Simulation summary

* TaMo4S10 (space group Cm): TASK density of states within about 0.4 eV of the Fermi level 0.199 states/eV per atom
* La₅GaSe₄ (space group I4/m, No. 87): PET-OMAD-S (machine-learned potential) volume 28.0 Å³ per atom
* Ba₂LaRuO₆ (space group R3̄, No. 148), Y-for-Ba substitution, 1 of 6 replaced: DFT (r2SCAN) (remark: not the ground state) computed widest gap near the Fermi level 1.414 eV, computed gap between filled and empty levels 0.000 eV
* (1 0 0)-oriented Pd₇Ni₅ surface (space group C2/m, No. 12), 10.9 Å slab: SOGGA work function 4.99 eV
* MgSc2MoO6 (space group R3), neutral Mo vacancy, 40-atom cell, from the pure elements: DFT (r2SCAN) defect formation energy 1.60 eV
* (1 0 0)-oriented Hf₄VN₄ surface (space group I4/m, No. 87), 10.3 Å slab: hybrid DFT (HSE06) (remark: doubtful: it includes the strain energy of another functional's geometry) surface energy 2.05 J/m²
* ZrTiNbN₃ (space group C2/c, No. 15): DFT (r2SCAN) volume 10.8 Å³ per atom
* InGa₅P₆ (space group P2, No. 3), neutral In-on-Ga antisite defect (site 1 of 3), 24-atom supercell, referenced to the pure elements: hybrid DFT (HSE06) (remark: doubtful: it includes the strain energy of another functional's geometry) defect formation energy 0.59 eV
* Ti₃Sn₁₂S₁₅PSe₁₄ (space group P31m, No. 157): r2SCAN+D3(BJ) computed gap between filled and empty levels 0.000 eV
* MgZnSn (space group Cmc21), Co substituting for Zn, 1 in 8: r2SCAN+rVV10 density of states within about 0.4 eV of the Fermi level 0.276 states/eV per atom
* Li₂PdZnO₄ (space group P2/m, No. 10): DFT-PBEsol (remark: doubtful: the gap is so narrow that the bands may be inverted) hole mass (harmonic mean over directions) 1.238 m_e
* PtBr₃ (platinum tribromide) (space group C2/c, No. 15): MS0 (remark: doubtful: it includes the strain energy of another functional's geometry) energy of formation -0.32 eV per atom [measured: PtBr3 (R-3): formation enthalpy -30.5 kcal/mol (298 K)]